Simulation summary

We ran RPBE on a dangling bond on a Si atom with two Si-Ge bonds and one Si-Si bond near the interface of a HfO₂/SiO₂ gate stack on Si₀.₇₅Ge₀.₂₅(001) pseudomorphically strained to Si (0.6 Å into the Si0.75Ge0.25 from interface 4, the lower (001) face of Si0.75Ge0.25 against SiO2, total charge 0, reaction: Si-H → bare Si + H on a nearby anion) (remark: one path at one site in one model; the products have a lower arrangement; the same calculation in HSE06 missed its lab check) and found that its barrier height for the reverse reaction is 0.37 eV and its ΔE = E_final − E_initial is 1.71 eV.